According to PBE, a neutral Ti interstitial (Ti_{i}) in TiSiC2 in #160 (supercell of 28 atoms) has a maximum host-atom displacement Δr_max of 0.673 Å.
According to LDA, a neutral Si interstitial (Si_{i}) in Ge9Si in #8 (supercell of 30 atoms) has a maximum host-atom displacement Δr_max of 0.312 Å.
At the PBEsol level, a neutral interstitial H atom (H_{i}) in HfZr2N3 in #139 (supercell of 30 atoms) shows a maximum host-atom displacement Δr_max of 0.105 Å.
At the PBE level, a neutral C interstitial in NbC in I4/mmm (under +1.6% of biaxial strain in the (001) plane, 32-atom cell) shows a maximum host-atom displacement Δr_max of 0.374 Å.